1. SnCuSb [F-43m]: WC (remark: doubtful: it includes the strain energy of another functional's geometry) formation energy 0.0 eV atom⁻¹
2. In6Pt4Ba [I-42m]: PET-MAD-S 1.6 (machine-learned potential) formation energy -0.7 eV atom⁻¹
3. TiWSi2C4 [P3m1]: r2SCAN+SOC (remark: doubtful: it includes the strain energy of another functional's geometry) formation energy -0.1 eV atom⁻¹
4. AgCa2 [Pnma]: HSE06 (remark: doubtful: it includes the strain energy of another functional's geometry) formation energy -0.2 eV atom⁻¹
5. Ga2Se5 [I4/m]: PET-MAD-S 1.6 (machine-learned potential) formation energy -0.5 eV atom⁻¹
6. CoSn2 (cobalt distannide) [I4/mcm]: LDA (remark: doubtful: it includes the strain energy of another functional's geometry) formation energy -0.1 eV atom⁻¹
7. Ta3Te2Se4 [Cm]: LDA (remark: doubtful: it includes the strain energy of another functional's geometry) formation energy -0.7 eV atom⁻¹
8. BiIn2IrO8 [Cmmm]: r2SCAN (remark: not the ground state) formation energy -1.3 eV atom⁻¹
9. SrRbCl3 [P4/mbm]: TPSS formation energy -2.3 eV atom⁻¹
10. FeVTi2 [P4/mmm]: r2SCAN formation energy 0.0 eV atom⁻¹
11. Ca3Ag2Ge4 [C2/m]: BEEF-vdW (remark: doubtful: it includes the strain energy of another functional's geometry) formation energy -0.4 eV atom⁻¹
12. Cu3Sr2O5 [Cmmm]: PBEsol formation energy -1.6 eV atom⁻¹
13. ZnIr6Ti5 [Immm]: PET-OMat-S (machine-learned potential) formation energy -0.8 eV atom⁻¹
14. Nb2SrBa2O8 [R-3m]: LDA (remark: doubtful: it includes the strain energy of another functional's geometry) formation energy -3.3 eV atom⁻¹
15. AlFe2Si [P4/mmm]: LDA (remark: doubtful: it includes the strain energy of another functional's geometry) formation energy -0.6 eV atom⁻¹
16. Rh2Co3SrP2 [Cm]: optB86b-vdW (remark: doubtful: it includes the strain energy of another functional's geometry) formation energy -0.5 eV atom⁻¹
17. Sn4Cu [Ccce]: r2SCAN formation energy 0.1 eV atom⁻¹
18. Zn2NiFe [P4/mmm]: r2SCAN+rVV10 formation energy -0.1 eV atom⁻¹
19. Ga4Au3AgZr2Mg4 [Pm]: vdW-DF3-opt2 (remark: doubtful: it includes the strain energy of another functional's geometry) formation energy -0.4 eV atom⁻¹
20. ordered Hf0.5Zr0.5SnS4 [I-4m2]: PBEsol formation energy -0.9 eV atom⁻¹
21. V2KBr3Cl3 [Cm]: r2SCAN formation energy -1.7 eV atom⁻¹
22. Co2BaB2 [I4/mmm]: r2SCAN+rVV10 formation energy -0.2 eV atom⁻¹
23. GaAuTe3 [P-1]: mBEEF (remark: doubtful: it includes the strain energy of another functional's geometry) formation energy -0.2 eV atom⁻¹
24. La4Ir3RhAu2 [Cm]: MACE-MPA-0 (machine-learned potential) formation energy -0.7 eV atom⁻¹